Computed values

With DFT (r2SCAN), we obtain for Ti5VGa2 (P-4m2) a logarithmic derivative of the magnetic moment with respect to volume of 2.34 and a modulus of hydrostatic compression of 119 GPa. Calculations on Ti₃Ir₂Sn₃ (#189) with DFT (r2SCAN) yield a logarithmic derivative of the magnetic moment with respect to volume of 2.85 and a modulus of hydrostatic compression of 149 GPa. Calculations on ZrCoRuGa (#216) with DFT (r2SCAN) yield a logarithmic derivative of the magnetic moment with respect to volume of 15.6 and a modulus of hydrostatic compression of 166 GPa. With DFT (r2SCAN), we obtain for NiRh₃Ga (#63) a logarithmic derivative of the magnetic moment with respect to volume of 3.74 and a modulus of hydrostatic compression of 228 GPa. Calculations on inverse Heusler Mn₂NiGa (#216) with DFT (r2SCAN) yield a logarithmic derivative of the magnetic moment with respect to volume of 0.68 and a modulus of hydrostatic compression of 121 GPa. With DFT (r2SCAN), we obtain for FeTeSe (#10) a logarithmic derivative of the magnetic moment with respect to volume of 0.55 and a modulus of hydrostatic compression of 43.9 GPa. Calculations on V₂WZn (#123) with DFT (r2SCAN) yield a logarithmic derivative of the magnetic moment with respect to volume of 4.52 and a modulus of hydrostatic compression of 164 GPa. With DFT (r2SCAN), we obtain for V₁₁Cr (#65) a logarithmic derivative of the magnetic moment with respect to volume of 9.78 and a modulus of hydrostatic compression of 146 GPa. With DFT (r2SCAN), we obtain for Ti₃PdZn₄ (#123) a logarithmic derivative of the magnetic moment with respect to volume of 2.47 and a modulus of hydrostatic compression of 124 GPa. With DFT (r2SCAN), we obtain for Cr₂Rh₂C (#166) a logarithmic derivative of the magnetic moment with respect to volume of 4.64 and a modulus of hydrostatic compression of 231 GPa. With DFT (r2SCAN), we obtain for Ba₅In₂Ga (#55) a logarithmic derivative of the magnetic moment with respect to volume of 8.59 and a modulus of hydrostatic compression of 15.5 GPa. With DFT (r2SCAN), we obtain for Y₂ScGa₂ (#12) a logarithmic derivative of the magnetic moment with respect to volume of 0.82 and a modulus of hydrostatic compression of 65.0 GPa. With DFT (r2SCAN), we obtain for Ti₄NbCo (#123) a logarithmic derivative of the magnetic moment with respect to volume of 2.02 and a modulus of hydrostatic compression of 134 GPa. With DFT (r2SCAN), we obtain for MgFe2RuC (P4/mmm) a logarithmic derivative of the magnetic moment with respect to volume of 1.01 and a modulus of hydrostatic compression of 166 GPa. Calculations on Mn₃Pd₁₂In (#123) with DFT (r2SCAN) yield a logarithmic derivative of the magnetic moment with respect to volume of 0.29 and a modulus of hydrostatic compression of 161 GPa. Calculations on VCoPd (#12) with DFT (r2SCAN) yield a logarithmic derivative of the magnetic moment with respect to volume of 1.51 and a modulus of hydrostatic compression of 203 GPa. With DFT (r2SCAN), we obtain for TiFeIrZn (I-4m2) a logarithmic derivative of the magnetic moment with respect to volume of 0.96 and a modulus of hydrostatic compression of 179 GPa. With DFT (r2SCAN), we obtain for Ca₂CoRhN₂ (#47) a logarithmic derivative of the magnetic moment with respect to volume of 0.39 and a modulus of hydrostatic compression of 97.7 GPa. Calculations on Ba₃Sr₂Au (#71) with DFT (r2SCAN) yield a logarithmic derivative of the magnetic moment with respect to volume of 0.96 and a modulus of hydrostatic compression of 11.8 GPa. With r²SCAN+rVV10, we obtain for VTe₃ (#11) a logarithmic derivative of the magnetic moment with respect to volume of 0.48 and a modulus of hydrostatic compression of 20.0 GPa. Calculations on MgV2Pt9 (P4/mmm) with DFT (r2SCAN) yield a logarithmic derivative of the magnetic moment with respect to volume of 1.59 and a modulus of hydrostatic compression of 238 GPa. Calculations on Ag3CrS4 (I-42m) with DFT (r2SCAN) yield a logarithmic derivative of the magnetic moment with respect to volume of 1.22 and a modulus of hydrostatic compression of 63.1 GPa. With DFT (r2SCAN), we obtain for Ba₃Ir₂O₇ (#139) a logarithmic derivative of the magnetic moment with respect to volume of 1.79 and a modulus of hydrostatic compression of 140 GPa. With DFT (r2SCAN), we obtain for NbFeRhIr (I-4m2) a logarithmic derivative of the magnetic moment with respect to volume of 0.70 and a modulus of hydrostatic compression of 243 GPa.